First-principles data

Crystal, Symmetry, Functional, Net magnetic moment [μB per atom]
NiAg, R-3m, LDA, 0.1